Simulation summary

At the rev-vdW-DF2 level, CH3I adsorbed on Si-terminated C54-TiSi2(111) shows a minimum adsorbate–surface I–Ti distance of 3.00 Å, a C-H bond length of the adsorbed species of 1.09 Å and a C-I bond length of the adsorbed species of 2.19 Å.